Computed values

RPBE predicts that N diffusion along the Σ9 (221)[1-10] symmetric tilt grain boundary in fcc Rh (remark: the same calculation in r2SCAN missed its lab check) has an energy of substitutional N above the most favourable N configuration there of 1.02 eV and an energy of N in the interstitial position above its ground-state configuration there of 0.00 eV.

PBEsol ΔSCF on r²SCAN geometries gives Hf on Zr's site next to N on O's site in monoclinic ZrO2 (space group P21/c) (charge -1, on the O site with 4 Zr at 2.15 to 2.27 Å, atom: O with 2 Zr at 2.05 to 2.14 Å and 1 Hf at 2.11 Å, 2.1 Å from the defect) (remark: such values missed their lab check) an O 1s BE shift referenced to the same crystallographic site in the pristine host of -0.28 eV and a ΔEB(O 1s) relative to the perfect-crystal O site average of -0.51 eV.

TASK gives interstitial H near the orthorhombic HfO2(100)/amorphous Al2O3 interface (site 6.3 Å deep in the orthorhombic HfO2 from interface 2, bound to 1 O (charge +1) or to 2 Hf (charge -1)) (remark: one site in one model; the H stays a proton, with its electrons on the stack's own atoms; its depth differs with its charge; the same calculation in HSE06 missed its lab check) a U_eff (q = 0) of -3.66 eV.

r2SCAN predicts that C at the coincidence interface of Ir(111) with N-terminated WC-type TaN(0001) (one solute atom per 1.02 nm², matched at 16:13 surface cells, rotated by 13.9°, TaN strained by 2.7% and 2.7%) (remark: not checked against measurements; an idealized interface, with no sites tried inside the TaN) has an energy change on moving the solute from an interstitial site in bulk Ir to the most stable segregation site of -2.02 eV.

HSE06 gives the Al–Zr complex (Al_Si–Zr_Si) in alpha-quartz SiO2 (overall spin moment 2 μB when the defect charge is +1, 1 μB when it is 0, metastable arrangement when it is 0) (remark: it has rearranged away from the named sites; the same atoms are lower as another defect; from an extrapolated curve; such values missed their lab check) a Franck–Condon energy EFC in final charge state +1, from the ground-state geometry of initial charge state 0 of 1.68 eV.

rev-vdW-DF2 gives an ordered monolayer of the thiol C11H24OS (R-SH → RS* + ½ H2, R = 11-hydroxyundecyl) on bare Ni(111) (remark: this kind of calculation missed its lab check) a packing density with the lowest energy per molecule among 3.85, 4.81 and 5.5 of 3.85 molecules/nm².

harmonic transition-state theory on RPBE//rev-vdW-DF2 predicts that the reaction Ru(dmbd)(CO)3* → Ru(CH3C(CH2)C(CH2)CH2)(CO)3* + H* on Al-terminated RuAl(100) precovered with 6.2 CH3 per nm² (1.61 nm² cell, dmbd: 2,3-dimethylbutadiene) (remark: the barrier may be too high, as the path starts above the reactants' lowest state; may be too fast, as any rise to the separated fragments isn't counted) has a decadic logarithm of the reactive sticking coefficient at 300 °C in the absence of blocking by the layer of -49.7.

PBE0-D3(BJ)//ωB97X-D3(BJ) predicts that the gas-phase dissociative ionization e⁻ + Hf(NMe2)3(OSiH3) → Hf(NMe2)3⁺ + SiH3O + 2 e⁻ (remark: not checked against measurements) has a 0 K thermochemical limit for the reaction of 11.21 eV.

G0W0@ωB97X-D3(BJ)//ωB97X-D3(BJ) gives gaseous AsO(OH) (name: hydroxooxoarsenic) an electron binding energy of occupied level 7, numbered downward from the highest with degenerate levels taken together of 20.0 eV.

DD-r²SCAN predicts that a Sb vacancy (V_Sb) in zinc-blende GaSb (net spin moment: 0 μB for charge +1, 1 μB for charge 0) (remark: one charge is never the lowest (negative U); such values missed their lab check) has a vertical photoionisation energy for electron release from charge state 0 of 0.68 eV and a vertical optical ionization energy, hole to the valence band, initial charge state +1 of 0.70 eV.

HSE06 on r²SCAN geometries predicts that an O atom (bonded to 3 In; 3.11 Å from the defect) at interstitial H (charge -1; as H on metal; nearest metals Zn at 1.6 Å, Zn at 2.2 Å, Zn at 2.7 Å, In at 2.8 Å and Zn at 3.0 Å) in indium zinc oxide (amorphous, 2 In per 1 Zn) (remark: such values missed their lab check; a learned potential made the glass; usually not the lowest form at this charge; includes a lasting rearrangement of the glass) has a C_Q(¹⁷O) of 5.18 MHz.

r2SCAN predicts that vacancy-mediated vanadium diffusion in RhAl (space group Pm-3m) (occupying the Rh lattice site, associated with a missing Rh atom) (remark: not checked against measurements) has an Eb(solute–vacancy), with Eb > 0 for attraction of 0.08 eV.